[DFT (LDA)] antifluorite dipotassium monosulfide(111), film thickness 17.2 Å: ionization energy = 3.08 eV
[PBE+D3(BJ)] BiInSe3 in R3m, #160, 2D slab, layer count 1 (remark: doubtful): ionization energy = 5.71 eV